DFT results

Calculations on the electron-induced loss of a singly charged fluorine cation from gas-phase TaH2F3 leaving neutral TaH2F2 and 2 free electrons with r2SCAN-D4//ωB97X-D3(BJ) (remark: not checked against measurements) yield a thermochemical onset at 0 K of 23.46 eV.
Calculations on the gas-phase dissociative ionization e⁻ + MoBr2(CO)2 → MoBr2(CO)⁺ + CO + 2 e⁻ with PBE0-D3(BJ)//ωB97X-D3(BJ) (remark: not checked against measurements) yield a thermochemical onset at 0 K of 10.00 eV.
Calculations on the gas-phase dissociative ionization e⁻ + FeCpH → FeH + Cp⁺ + 2 e⁻ with PBE0-D3(BJ)//ωB97X-D3(BJ) (remark: not checked against measurements) yield a thermochemical onset at 0 K of 11.93 eV.
Calculations on the gas-phase dissociative ionization e⁻ + AlMe2(SiMe3) → AlMe(SiMe3) + CH3⁺ + 2 e⁻ with r2SCAN-D4//ωB97X-D3(BJ) (remark: not checked against measurements) yield a thermochemical onset at 0 K of 13.29 eV.
Calculations on dissociative electron attachment to gas-phase MoHCl3 yielding MoHCl2⁻ + Cl with PBE0-D3(BJ)//ωB97X-D3(BJ) (remark: not checked against measurements) yield a thermochemical onset at 0 K of 1.48 eV.
With r2SCAN-D4//ωB97X-D3(BJ), we obtain for the dissociative attachment process e + TiCl3I → I⁻ + TiCl3 in the gas phase (remark: not checked against measurements) a thermochemical onset at 0 K of -0.31 eV.
Calculations on the gas-phase dissociative electron attachment e⁻ + Mg(OEt) → Mg + OEt⁻ with ωB97M-V//ωB97X-D3(BJ) (remark: not checked against measurements) yield a thermochemical onset at 0 K of 0.65 eV.
Calculations on the gas-phase dissociative ionization e⁻ + GaMe(NH3) → GaMe + NH3⁺ + 2 e⁻ with r2SCAN-D4//ωB97X-D3(BJ) (remark: not checked against measurements) yield a thermochemical onset at 0 K of 10.29 eV.
With r2SCAN-D4//ωB97X-D3(BJ), we obtain for the gas-phase dissociative electron attachment e⁻ + Mg(allyl)2 → Mg(allyl)⁻ + allyl (remark: not checked against measurements) a thermochemical onset at 0 K of 1.18 eV.
With PBE0-D3(BJ)//ωB97X-D3(BJ), we obtain for the gas-phase ion-pair formation e⁻ + PH2(SiMe3) → PH2⁻ + SiMe3⁺ + e⁻ (remark: not checked against measurements) a thermochemical onset at 0 K of 8.23 eV.
Calculations on the gas-phase ion-pair formation e⁻ + PH(iPr) → PH⁻ + iPr⁺ + e⁻ with B2GP-PLYP-D3(BJ)//ωB97X-D3(BJ) (remark: not checked against measurements) yield a thermochemical onset at 0 K of 9.03 eV.
With CCSD(T)//ωB97X-D3(BJ), we obtain for gas-phase F⁺ formation via e⁻ + AlF → Al + F⁺ + 2e⁻ (remark: not checked against measurements) a thermochemical onset at 0 K of 24.28 eV.
Calculations on dissociative electron attachment to gas-phase NHBr giving NBr⁻ (a weakly bound complex of fragments) + H with ωB97M-V//ωB97X-D3(BJ) (remark: not checked against measurements) yield a thermochemical onset at 0 K of 2.18 eV.
With PBE0-D3(BJ)//ωB97X-D3(BJ), we obtain for the gas-phase dissociative ionization e⁻ + HfCl4(PMe3) → HfCl4 + PMe3⁺ + 2 e⁻ (remark: not checked against measurements) a thermochemical onset at 0 K of 8.71 eV.
Calculations on the gas-phase ion-pair formation e⁻ + SeH(SMe) → SeH⁻ + SMe⁺ + e⁻ with B2GP-PLYP-D3(BJ)//ωB97X-D3(BJ) (remark: not checked against measurements) yield a thermochemical onset at 0 K of 9.35 eV.
With r2SCAN-D4//ωB97X-D3(BJ), we obtain for the gas-phase dissociative ionization e⁻ + TiF4(AsH3) → TiF4 + AsH3⁺ + 2 e⁻ (remark: not checked against measurements) a thermochemical onset at 0 K of 9.85 eV.
Calculations on the gas-phase electron-impact dissociative ionization SiF(OSiH3) + e⁻ → SiH3O⁺ (rearranged) + SiF + 2e⁻ with CCSD(T)//ωB97X-D3(BJ) (remark: not checked against measurements) yield a thermochemical onset at 0 K of 11.89 eV.
With B2GP-PLYP-D3(BJ)//ωB97X-D3(BJ), we obtain for the reaction Cu(CO)(g) + e⁻ → Cu⁻(g) + CO(g) (remark: not checked against measurements) a thermochemical onset at 0 K of -0.61 eV.
Calculations on the gas-phase dissociative ionization e⁻ + Nb(NtBu)H2 → NbH2⁺ (rearranged) + NtBu + 2 e⁻ with CCSD(T)//ωB97X-D3(BJ) (remark: not checked against measurements; a large triples correction) yield a thermochemical onset at 0 K of 13.10 eV.
With PBE0-D3(BJ)//ωB97X-D3(BJ), we obtain for the reaction ZrI4(g) + e⁻ → ZrI3⁺(g) + I⁻(g) + e⁻ (remark: not checked against measurements) a thermochemical onset at 0 K of 7.80 eV.
Calculations on the gas-phase ion-pair formation e⁻ + AlH3(PMe3) → AlH3⁻ + PMe3⁺ + e⁻ with ωB97M-V//ωB97X-D3(BJ) (remark: not checked against measurements) yield a thermochemical onset at 0 K of 8.60 eV.
With ωB97M-V//ωB97X-D3(BJ), we obtain for the gas-phase dissociative ionization e⁻ + Zn(OH)(hfac) → Zn(OH)⁺ + hfac + 2 e⁻ (hfac: hexafluoroacetylacetonato) (remark: not checked against measurements) a thermochemical onset at 0 K of 12.90 eV.
Calculations on the gas-phase dissociative ionization e⁻ + RhMeCl → RhMe + Cl⁺ + 2 e⁻ with PBE0-D3(BJ)//ωB97X-D3(BJ) (remark: not checked against measurements; a ground state's spin is unsure) yield a thermochemical onset at 0 K of 16.28 eV.
Calculations on dissociative electron attachment to gas-phase SnHF yielding SnH⁻ + F with CCSD(T)//ωB97X-D3(BJ) (remark: not checked against measurements) yield a thermochemical onset at 0 K of 3.77 eV.